First-principles data

TiSiC2 (space group No. 186), (10-10) plane strained biaxially by -3% by r2SCAN meta-GGA → mean atomic volume 11 A^3/atom
NiLiCsF6 (space group No. 149) by SOGGA (remark: without LO-TO splitting) → highest phonon wavenumber at q = 0 (without LO–TO splitting) 641 cm⁻¹
CsSnF2Br (space group Cm) by DFT (PBEsol) → enthalpy of formation -2.1 eV/atom
Pt4BP (space group No. 123) by r2SCAN meta-GGA → volumetric mass density 16.01 g/cm³, average nearest-neighbor distance ⟨dNN⟩ 2.373 Å, unit-cell edge length a 3.837 Å, c-axis length 5.791 Å, Pt-site bond length averaged over the 10 nearest neighbours 2.626 Å